DFT results

When Na2SnBi [No. 123] is calculated with r2SCAN+rVV10, the minimum plasma energy over polarizations is 4.74 eV, the flat-surface absorptance averaged over the solar spectrum is 22 %, the −ε1/ε2 at 633 nm is 5.75, the R(633 nm) is 64 %, the daylight transmittance at a film thickness of 10 nm is 64 % and the polarization-dependent reflectance difference (633 nm) is 90 points.
We ran r2SCAN+rVV10 on rocksalt CdTe [No. 225] and found that its minimum plasma energy over polarizations is 3.24 eV, its flat-surface absorptance averaged over the solar spectrum is 62 %, its −ε1/ε2 at 633 nm is 0.00, its R(633 nm) is 38 %, its daylight transmittance at a film thickness of 10 nm is 35 % and its polarization-dependent reflectance difference (633 nm) is 0 points.
We ran DFT (PBEsol) on CaCuSb2 [P4/nmm] (wavelength: 633, thickness: 10) and found that its minimum plasma energy over polarizations is 3.04 eV, its width of the transparency window above the lowest plasmon is 0.00 eV, its R(633 nm) is 58 %, its −ε1/ε2 at 633 nm is 0.83, its L* is 68 and its a* (CIE 1976 L*a*b*) is 24.
We ran r2SCAN+rVV10 on LiTi2TaS6 [No. 164] and found that its minimum plasma energy over polarizations is 0.57 eV, its flat-surface absorptance averaged over the solar spectrum is 63 %, its −ε1/ε2 at 633 nm is 0.00 and its R(633 nm) is 38 %.
When Ti2B3 [No. 63] (wavelength: 450, thickness: 10) is calculated with DFT (PBEsol), the minimum plasma energy over polarizations is 3.48 eV, the R(450 nm) is 51 %, the −ε1/ε2 at 450 nm is 0.00, the L* is 77, the a* (CIE 1976 L*a*b*) is -2 and the colour coordinate b* is 1.
We ran DFT (r2SCAN) on Ti3Ta2Mo2Zn [No. 123] (wavelength: 633, thickness: 10) and found that its minimum plasma energy over polarizations is 2.42 eV, its R(633 nm) is 60 %, its −ε1/ε2 at 633 nm is 0.12, its L* is 80, its a* (CIE 1976 L*a*b*) is 3 and its colour coordinate b* is 4.
We ran DFT (r2SCAN) on SrCu2Ga [No. 166] and found that its minimum plasma energy over polarizations is 2.47 eV, its flat-surface absorptance averaged over the solar spectrum is 33 %, its −ε1/ε2 at 555 nm is 0.80, its R(555 nm) is 58 %, its daylight transmittance at a film thickness of 10 nm is 53 % and its polarization-dependent reflectance difference (555 nm) is 27 points.
When Mg3Ge [No. 225] (wavelength: 250, thickness: 10) is calculated with DFT (PBEsol), the minimum plasma energy over polarizations is 7.18 eV, the R(250 nm) is 87 %, the −ε1/ε2 at 250 nm is 4.87, the L* is 91, the a* (CIE 1976 L*a*b*) is -3 and the colour coordinate b* is -3.